Computed values

With DFT (PBEsol), we obtain for the band of the bend of SiH bonded to two N and O (mixed with the torsion of OH bonded to Si; the lower in wavenumber of 2 such; one mode per cell) at the reacting site after the step Hf-O-H* + SiH(NMe2)3 → Hf-O-SiH(NMe2)2* + HNMe2 (earlier: HfCl4 binds at O-H and loses Cl as HCl, then H2O replaces the grafted group's Cl with OH, releasing HCl (three times)) on α-cristobalite SiO₂(101) surface with 4.9 single silanol groups per nm² (A_cell = 1.6 nm²) (remark: such values missed their lab check in r2SCAN+rVV10; the product may have lower forms) an ω_harm of 758 1/cm.